DFT results

crystal  space group  theory  remark  net moment [μB per atom]
SrSc$_{3}$As$_{3}$  #63  r²SCAN  the magnetic order is undecided  0.2
Na$_{3}$Os$_{5}$Pb$_{2}$  #11  r²SCAN  -  0.0
Th$_{3}$AuAsSe  #44  r2SCAN+rVV10  -  0.0
CuAgC  #146  r²SCAN  -  0.0
TiTaC  P21/m  r²SCAN  -  0.0
HfMo$_{2}$O$_{5}$  #15  r2SCAN+rVV10  the magnetic order is undecided  0.0
LiV$_{3}$O$_{4}$  #91  r2SCAN+U  -  0.0
Hf$_{2}$Ti$_{2}$Pd  #139  r²SCAN  -  0.0
Ba2MoSnAs4  P-1  r²SCAN  -  0.0
Ti$_{3}$RuGa$_{2}$Ge$_{3}$  #113  r²SCAN  the magnetic order is undecided  0.1
Nb$_{3}$MoN$_{4}$  #187  r²SCAN  -  0.0
VMo$_{2}$Cr  #225  r²SCAN  -  0.0
Pa6GaSi  Fm-3m  r²SCAN  -  0.0
AlRuVO$_{5}$  #129  r2SCAN+U  -  0.0
Hf$_{3}$B  #193  r²SCAN  -  0.0
CuNi$_{3}$O$_{4}$  #12  r2SCAN+U  -  0.0
YLF (lithium yttrium fluoride)  -  r²SCAN  -  0.0
GaTa$_{3}$N$_{6}$  #206  r²SCAN  -  0.0
Ru$_{2}$Pd$_{3}$Sb$_{5}$  #62  r2SCAN+rVV10  -  0.0
TlAgBiF$_{6}$  #65  r²SCAN  -  0.0
Co$_{2}$MnSiO$_{6}$  #146  r2SCAN+U  -  0.3
Ni$_{2}$IrO$_{5}$  #2  HSE  -  0.1
HfGeAs2  Pmmn  r2SCAN+rVV10  -  0.0
FeScAlVN$_{4}$  #7  r²SCAN  -  0.1